Simulation summary

When tetragonal PbTiO₃ [P4mm, #99] (biaxial ε∥ = -1%, (001) plane) is calculated with LDA, the energy relative to the unstrained cell is 1.493 meV/atom and the mean in-plane stress, positive in tension is -1.810 GPa. When hexagonal In₂GaAlO₆ [P6̄m2, #187] (biaxial ε∥ = +2%, (112̄0) plane) is calculated with LDA, the energy relative to the unstrained cell is 8.259 meV/atom and the mean in-plane stress, positive in tension is 5.973 GPa. When trigonal SnSi₃ [P3m1, #156] (biaxial ε∥ = -1.6%, (0001) plane) is calculated with r²SCAN, the energy relative to the unstrained cell is 7.191 meV/atom and the mean in-plane stress, positive in tension is -3.120 GPa. We ran PBE on monoclinic Sc₅AlN₆ [C2/m, #12] (biaxial ε∥ = -0.8%, (001) plane) and found that its energy relative to the unstrained cell is 2.037 meV/atom and its mean in-plane stress, positive in tension is -3.527 GPa. We ran PET-OMAD-S (machine-learned potential) on orthorhombic Pb₂ZrSnO₆ [Pmm2, #25] (biaxial ε∥ = +1%, (001) plane) and found that its energy relative to the unstrained cell is 2.080 meV/atom and its mean in-plane stress, positive in tension is 2.354 GPa. We ran LDA on tetragonal KHF₂ (under uniaxial strain of -1.5% in the [110] direction) and found that its energy relative to the unstrained cell is 0.601 meV/atom and its uniaxial stress, positive in tension is -1.046 GPa. We ran PET-OMat-S (machine-learned potential) on tetragonal Sr₂TiRuO₆ [P4/mmm, #123] (biaxial ε∥ = +3%, (001) plane) and found that its energy relative to the unstrained cell is 20.18 meV/atom and its mean in-plane stress, positive in tension is 8.271 GPa. We ran PBEsol on hexagonal CaCdGeP₂ [P6₃mc, #186] (under uniaxial strain of -2% in the [112̄0] direction) and found that its energy relative to the unstrained cell is 1.500 meV/atom and its uniaxial stress, positive in tension is -1.141 GPa.